DFT results

crystal & case & method & largest angle subtended at Ge by Br and C [°] \\
\hline
gaseous GeMeBr3⁺ & doublet, cation of: tribromo(methyl)germane & ωB97X-D3(BJ) & 122 \\